InGaZnO$_{4}$ in the amorphous phase, O atom (of a hydroxyl; neighbours Ga at 1.90 Å (which has 4 O), In at 2.17 Å (5 O); H at 0.981 Å; 0.98 Å from the defect) at interstitial H (charge +1; as a hydroxyl; nearest metals Ga at 2.5 Å, Ga at 2.6 Å, In at 2.6 Å, Ga at 2.9 Å and Zn at 3.1 Å), smeared by 1 eV, energy axis anchored to the peak position measured for ZnO by r2SCAN with half a core hole (remark: not checked against measurements; a learned potential made the glass) -> O K-edge XANES peak cross-section (only peak) 1.45 Mb
non-crystalline In–Ga–Zn oxide with [In]:[Ga]:[Zn] = 2:1:1, O atom (neighbours Ga at 1.87 Å (which has 5 O), In at 2.09 Å (4 O), In at 2.19 Å (5 O); 1.52 Å from the defect) at an O vacancy (charge +2; the missing O was bonded to 2 In, 1 Ga and 1 Zn; nearest metals In at 2.1 Å, Zn at 2.4 Å, Ga at 2.4 Å, In at 2.7 Å and In at 3.5 Å), smeared by 1 eV, energy axis anchored to the peak position measured for ZnO by r2SCAN with half a core hole (remark: not checked against measurements; a learned potential made the glass; the structure isn't a minimum in HSE06) -> X-ray absorption cross-section σ at O K-edge peak 1 of 5 1.17 Mb, absolute height of the 2nd of 5 peaks in the oxygen K-edge absorption spectrum 0.77 Mb, O K-edge XAS peak height (absolute cross section, 3rd of 5 peaks) 0.78 Mb, σ$_{peak}$ (O K-edge, peak 4 of 5) 0.53 Mb, σ$_{peak}$ (O K-edge, peak 5 of 5) 0.55 Mb
non-crystalline In–Ga–Zn oxide with [In]:[Ga]:[Zn] = 4:1:1, O atom (of a hydroxyl; neighbours Ga at 1.96 Å (which has 4 O), In at 2.28 Å (5 O), In at 2.35 Å (5 O); H at 0.972 Å; 0.97 Å from the defect) at interstitial H (charge +1; as a hydroxyl; nearest metals Ga at 2.4 Å, In at 2.7 Å, In at 2.7 Å, Ga at 2.9 Å and Ga at 3.1 Å), smeared by 1 eV, energy axis anchored to the peak position measured for ZnO by r2SCAN with half a core hole (remark: not checked against measurements; a learned potential made the glass) -> X-ray absorption cross-section σ at O K-edge peak 1 of 3 1.28 Mb, absolute height of the 2nd of 3 peaks in the oxygen K-edge absorption spectrum 1.41 Mb, O K-edge XAS peak height (absolute cross section, 3rd of 3 peaks) 0.44 Mb
amorphous In-Ga oxide (In:Ga = 3:1), O atom (neighbours In at 2.07 Å (which has 6 O), In at 2.15 Å (6 O), In at 2.26 Å (6 O)), defect-free, quenched sample 2, 1 eV broadening, energy scale calibrated to ZnO's measured peak by LAK with a full core hole on r2SCAN geometries (remark: not checked against measurements; a learned potential made the glass) -> X-ray absorption cross-section σ at O K-edge peak 1 of 3 0.92 Mb, absolute height of the 2nd of 3 peaks in the oxygen K-edge absorption spectrum 0.85 Mb, O K-edge XAS peak height (absolute cross section, 3rd of 3 peaks) 0.40 Mb
non-crystalline In–Ga–Zn oxide with [In]:[Ga]:[Zn] = 1:1:4, O atom (neighbours Ga at 1.82 Å (which has 4 O), Zn at 1.92 Å (4 O), In at 2.19 Å (6 O)), undefected host, quenched structure no. 2, broadening width 1 eV, energies corrected to reproduce the experimental peak in ZnO by r2SCAN with half a core hole (remark: not checked against measurements; a learned potential made the glass) -> X-ray absorption cross-section σ at O K-edge peak 1 of 3 1.04 Mb, absolute height of the 2nd of 3 peaks in the oxygen K-edge absorption spectrum 1.03 Mb, O K-edge XAS peak height (absolute cross section, 3rd of 3 peaks) 0.95 Mb
non-crystalline In–Ga–Zn oxide with [In]:[Ga]:[Zn] = 5:1:3, O atom (neighbours In at 2.06 Å (which has 6 O), In at 2.07 Å (6 O), In at 2.10 Å (5 O)), undefected host, quenched structure no. 4, broadening width 1 eV, energies corrected to reproduce the experimental peak in ZnO by LAK with a full core hole on r2SCAN geometries (remark: not checked against measurements; a learned potential made the glass) -> X-ray absorption cross-section σ at O K-edge peak 1 of 2 0.95 Mb, absolute height of the 2nd of 2 peaks in the oxygen K-edge absorption spectrum 0.80 Mb
non-crystalline In–Ga–Zn oxide with [In]:[Ga]:[Zn] = 1:3:6, O atom (neighbours Ga at 1.87 Å (which has 4 O), Zn at 1.96 Å (4 O), In at 2.17 Å (6 O), Zn at 2.24 Å (5 O)), undefected host, quenched structure no. 3, broadening width 1 eV, energies corrected to reproduce the experimental peak in ZnO by LAK with a full core hole on r2SCAN geometries (remark: not checked against measurements; a learned potential made the glass) -> X-ray absorption cross-section σ at O K-edge peak 1 of 2 1.14 Mb, absolute height of the 2nd of 2 peaks in the oxygen K-edge absorption spectrum 0.82 Mb
non-crystalline In–Ga–Zn oxide with [In]:[Ga]:[Zn] = 1:2:1, O atom (neighbours In at 2.05 Å (which has 6 O), In at 2.10 Å (5 O), In at 2.19 Å (6 O), In at 2.28 Å (5 O)), undefected host, quenched structure no. 3, broadening width 1 eV, energies corrected to reproduce the experimental peak in ZnO by LAK with a full core hole on r2SCAN geometries (remark: not checked against measurements; a learned potential made the glass) -> X-ray absorption cross-section σ at O K-edge peak 1 of 3 1.16 Mb, absolute height of the 2nd of 3 peaks in the oxygen K-edge absorption spectrum 0.66 Mb, O K-edge XAS peak height (absolute cross section, 3rd of 3 peaks) 0.70 Mb
amorphous indium-zinc oxide (1:3 In:Zn), O atom (neighbours Zn at 1.95 Å (which has 4 O), Zn at 2.00 Å (4 O), Zn at 2.03 Å (4 O), Zn at 2.10 Å (4 O)), undefected host, quenched structure no. 4, broadening width 1 eV, energies corrected to reproduce the experimental peak in ZnO by r2SCAN with half a core hole (remark: not checked against measurements; a learned potential made the glass) -> X-ray absorption cross-section σ at O K-edge peak 1 of 2 1.47 Mb, absolute height of the 2nd of 2 peaks in the oxygen K-edge absorption spectrum 0.79 Mb
non-crystalline In–Ga–Zn oxide with [In]:[Ga]:[Zn] = 3:1:2, O atom (neighbours Ga at 1.79 Å (which has 4 O), Zn at 1.94 Å (4 O), Zn at 2.05 Å (4 O)), undefected host, quenched structure no. 4, broadening width 1 eV, energies corrected to reproduce the experimental peak in ZnO by r2SCAN with half a core hole (remark: not checked against measurements; a learned potential made the glass) -> X-ray absorption cross-section σ at O K-edge peak 1 of 2 0.99 Mb, absolute height of the 2nd of 2 peaks in the oxygen K-edge absorption spectrum 0.43 Mb
amorphous indium-zinc oxide (1:1 In:Zn), O atom (neighbours Zn at 2.00 Å (which has 4 O), Zn at 2.01 Å (4 O), In at 2.09 Å (5 O), In at 2.25 Å (6 O)), undefected host, quenched structure no. 4, broadening width 1 eV, energies corrected to reproduce the experimental peak in ZnO by LAK with a full core hole on r2SCAN geometries (remark: not checked against measurements; a learned potential made the glass) -> X-ray absorption cross-section σ at O K-edge peak 1 of 2 0.98 Mb, absolute height of the 2nd of 2 peaks in the oxygen K-edge absorption spectrum 0.87 Mb
non-crystalline In–Ga–Zn oxide with [In]:[Ga]:[Zn] = 4:2:3, O atom (neighbours Ga at 1.84 Å (which has 4 O), Zn at 1.99 Å (4 O), In at 2.22 Å (6 O), In at 2.61 Å (5 O)), undefected host, quenched structure no. 2, broadening width 1 eV, energies corrected to reproduce the experimental peak in ZnO by r2SCAN with half a core hole (remark: not checked against measurements; a learned potential made the glass) -> X-ray absorption cross-section σ at O K-edge peak 1 of 2 1.19 Mb, absolute height of the 2nd of 2 peaks in the oxygen K-edge absorption spectrum 1.39 Mb